DFT results

gaseous Ru(Me-amd)(CO), name: carbonyl(N,N'-dimethylacetamidinato)ruthenium / ωB97M-V without VV10//ωB97X-D3(BJ) / dipole moment: 3.67 D
amorphous In-Ga-Zn oxide (In:Ga:Zn = 1:1:4), Zn atom (bonded to 3 O and 1 H; to 4 O without the defect; 1.73 Å from the defect) at an O vacancy holding two H (charge 0; as two H on metals; the missing O was bonded to 1 Ga and 2 Zn; nearest metals Zn at 1.8 Å, Zn at 1.9 Å, Ga at 2.4 Å, Zn at 3.3 Å and Ga at 3.3 Å) / r2SCAN meta-GGA (remark: not checked against measurements; a learned potential made the glass; with the core hole its sign may differ) / initial-state Zn 1s binding-energy shift (relative to its element's mean in the defect-free film): 1.06 eV / initial-state Zn 1s binding-energy shift (relative to the same atom without the defect): 0.85 eV
gas-phase dissociative electron attachment e⁻ + BH2(tBu) → BH2 + tBu⁻ / B2GP-PLYP-D3(BJ)//ωB97X-D3(BJ) (remark: not checked against measurements) / thermochemical threshold energy at 0 K: 4.12 eV
pair of neutral Mn and Tc atoms in vacuum, lowest electronic state found, classical scattering by the repulsive part of the potential, Tc striking Mn at rest, by laboratory energy / scalar-relativistic r2SCAN (remark: not checked against measurements) / nuclear stopping cross section (at 278 eV): 454 eV Å² / nuclear stopping cross section (at 835 eV): 893 eV Å² / nuclear stopping cross section (at 2782 eV): 1730 eV Å² / nuclear stopping cross section (at 8346 eV): 2740 eV Å²
gaseous [InCl2Br]2 / PBE0-D3(BJ) / dipole moment: 0.00 D / HOMO energy: -8.96 eV / calculated HOMO-LUMO gap: 5.94 eV / zero-point energy: 17.8 kJ/mol / standard entropy at 298 K: 528 J/(mol K) / harmonic wavenumber of the strongest infrared band: 263 cm-1
SiCl$_{3}$OH surface species on a Mo$_{3}$Si(110) slab with silicon termination / r2SCAN+rVV10//rev-vdW-DF2 (remark: the same calculation in rev-vdW-DF2 missed its lab check) / adsorption energy (negative if bound): -0.66 eV / formation energy (against H2O(g), SiH4(g), HCl(g) and H2(g)): -4.14 eV
amorphous phase of HfSiO$_{4}$, reaction Hf-O + H2 → Hf-H + H-O of one molecule with one Hf-O bond, at one 1.94 Å bond picked for a low transition state and for a low product, with the attacked Hf bonded to 7 O, and the leaving O to 2 Hf at an angle of 122° to the bond, at the transition state / r2SCAN+rVV10 (remark: a learned potential made the glass; other bonds change too; the attacked bond doesn't fully break) / Bader charge of the attacked Hf: 2.60 e / Bader charge of the leaving O: -1.23 e / Bader charge of the molecule's attacking H: -0.42 e / Bader charge of the transferred H: 0.44 e
hydroxylated m-ZrO$_{2}$($\bar{1}$11) with 4.5 × 10¹⁴ bridging OH/cm², H2 adsorbed on a full inhibitor layer of butanethiol (bound by BuSH + OH* → C4H9S* + H2O; 3.0 per nm²), 1.33 nm² cell, gas at 10 Pa / transition-state theory on HSE06-D3(BJ)//r2SCAN+rVV10 (remark: r2SCAN+rVV10 missed its lab check on layers' densities and losses; the reference surface relaxed to a lower form) / log10 of the equilibrium fractional coverage by the intact molecule, ignoring reactions (250 °C): -9.3
hexagonal GaN, $\mathrm{Ru_{Ga}}$ center, charge +1 / HSE06 hybrid DFT (remark: from a small supercell, whose images affect the defect strongly) / distance from Ru to N (the 3 nearest N): 1.94 Å / stretching force constant between Ru and N (the 3 nearest N): 11.5 eV/Å² / distance from Ru to N (the 4th nearest N): 1.99 Å / stretching force constant between Ru and N (the 4th nearest N): 10.2 eV/Å²
rock salt SnP (No. 225) / r2SCAN + Boltzmann transport (remark: this method missed its lab check) / electron mean free path at 295 K, as ρλ over the phonon-limited resistivity: 10.1 nm / current-weighted electron mean free path at 295 K: 10.6 nm
Si(CH3)3(N(C(CH3)(NCH(CH3)2))(CH(CH3)2)) adsorbed on Co(0001) / detailed balance with unit sticking on r2SCAN+rVV10//rev-vdW-DF2 (remark: the same calculation in rev-vdW-DF2 missed its lab check on binding energies) / log10 of the desorption rate constant in s⁻¹ (200 °C): 6.0 / log10 of the desorption rate constant in s⁻¹ (300 °C): 8.2 / log10 of the desorption rate constant in s⁻¹ (400 °C): 9.6
amorphous InGaZnO_x (In/Ga/Zn molar ratio 10/1/1), O atom (neighbours Ga at 1.86 Å (which has 4 O), In at 2.15 Å (6 O), In at 2.20 Å (6 O), In at 2.32 Å (7 O)), defect-free, quenched sample 1 / r2SCAN ΔSCF (remark: not checked against measurements; a learned potential made the glass) / core-level O 1s binding-energy shift (relative to its element's mean in the defect-free film): -0.10 eV
Si–N bond scission by water in the aqueous phase for silicon oxynitride modeled as the Si(OSiH$_{3}$)$_{3}$-NHSiH$_{3}$ cluster, 3 further explicit waters, in pure water, associative path / ωB97M-V/SMD//B3LYP-D4 (remark: this method missed its lab check) / electronic energy of the third intermediate relative to the separated reactants (adduct): -44.6 kJ/mol / electronic energy of the fourth transition state relative to the separated reactants (Si-N breaks): -35.9 kJ/mol / electronic energy of the product complex relative to the separated reactants: -60.0 kJ/mol
NiAl (Pm-3m), in shear on (110) along [1-11], other stresses relaxed / r2SCAN meta-GGA / lowest phonon frequency (over a small supercell's wavevectors without the translations, negative if imaginary, at 28.9% shear strain): 2.75 THz
polar o-Hf$_{0.5}$Zr$_{0.5}$O$_{2}$ with 3.12% of the cations replaced by Ba and 1.56% of the O sites left vacant as compensation, (001) film at 0% biaxial strain, one quasi-random Zr16Hf15BaO63 cell, single domain, axis 1 the long one and 3 along the polarization as counted from fluorite / DFT-LDA (remark: not checked against measurements) / elastic constant C11: 393 GPa / elastic constant C22: 367 GPa / elastic constant C33: 363 GPa / elastic constant C23: 123 GPa / elastic constant C13: 125 GPa / elastic constant C12: 155 GPa
Ag (No. 225), substitutional Pd on the Ag site at the (111) intrinsic stacking fault / r2SCAN (VASP) / relaxation volume (far from the fault): -2.8 Å³
bare rhodium(111), HfCl4 adsorbed, 0.99 nm² cell, gas at 10 Pa / transition-state theory on r2SCAN+rVV10 (remark: r2SCAN+rVV10's magnetism here may be an artefact) / log10 of the equilibrium fractional coverage by the intact molecule, ignoring reactions (250 °C): 0.0
amorphous InGaZnO_x (In/Ga/Zn molar ratio 5/1/6), O atom (bonded to 2 In and 2 Zn at 1.90 to 2.25 Å), defect-free, quenched sample 4 / HSE06 on r2SCAN geometries (remark: such values missed their lab check; a learned potential made the glass) / quadrupole coupling C_Q of ¹⁷O: -2.57 MHz
Sc-doped rutile TiO$_{2}$ with 2 Sc replacing Ti and 1 O vacancy per 8 formula units, lowest arrangement found, stress-free, space group Imm2, the ideal rutile cell's axes a ≤ b, single domain at 0 K and fixed strain / DFT-LDA (remark: the same calculation in r2SCAN+rVV10 missed its lab check; undoped rutile TiO2 comes out much too soft) / mean static permittivity: 37.6 / static permittivity along a: 37.0 / static permittivity along b: 37.0 / static permittivity along c: 39.0
CoSi$_{2}$ (No. 225), freestanding (111) thin film (t = 3.07 nm), 30 atomic layers, both faces Si-terminated and cut 0.77 Å above the next Co layer, with 8.2 H atoms/nm² adsorbed in an ordered layer on the top face / PBEsol on rescaled r2SCAN geometries (remark: this method missed its lab check on elements' work functions) / work function (mean of the top and bottom faces): 4.68 eV
famatinite-type Cu$_{3}$AsSe$_{4}$, r2SCAN structure / PBEsol + Boltzmann transport with a constant mean free path (remark: the same calculation in r2SCAN missed its lab check; a component's sign depends on the scattering that is assumed) / ordinary weak-field Hall coefficient at 295 K (negative if electron-like) (field along a): 7.94 ×10⁻¹⁰ m³/C / ordinary weak-field Hall coefficient at 295 K (negative if electron-like) (field along c): 1.17 ×10⁻¹⁰ m³/C / ordinary weak-field Hall coefficient at 295 K (negative if electron-like) (averaged over directions): 5.68 ×10⁻¹⁰ m³/C
adsorbate-free Ir(111), etch step CHF3(g) → CHF2 (on 1 Ir) + F (on 1 Ir) (CHF3 breaking its C-F bond), 1.02 nm² cell / transition-state theory on rev-vdW-DF2//r2SCAN+rVV10 (remark: not checked against measurements; a structure isn't fully relaxed) / log10 of the rate of crossing the barrier in s⁻¹ (from the gas at 1 Torr, per free site, 25 °C): -25.5 / log10 of the rate of crossing the barrier in s⁻¹ (from the gas at 1 Torr, per free site, 250 °C): -13.4 / log10 of the rate of crossing the barrier in s⁻¹ (from the gas at 1 Torr, per free site, 600 °C): -6.6 / log10 of the rate constant of crossing the barrier in s⁻¹ (from the adsorbed state, 25 °C): -17.6 / log10 of the rate constant of crossing the barrier in s⁻¹ (from the adsorbed state, 250 °C): -4.7
intermediate in the aqueous cleavage of the Si-C bond of Si(OH)3-CH2OH (a cluster model of a low-k film, as made or after a plasma) by HF2⁻, 3 further explicit waters, etchant at 1 mol/L, associative path; at this point: adduct / B3LYP-D4/C-PCM / Si-C distance (bond to the leaving group): 1.898 Å / Si-F distance (new bond): 1.779 Å / angle between the new bond and the bond to the leaving group: 90 degrees
surface step SiI$_{2}$OC(CH$_{3}$)(CHC(CH$_{3}$)(O))* → acac* + SiI$_{2}$* on the Ni/Si-terminated NiSi(111) surface, acac: acetylacetonate / rev-vdW-DF2 (remark: this method missed its lab check) / activation barrier from the adsorbed reactant: 0.80 eV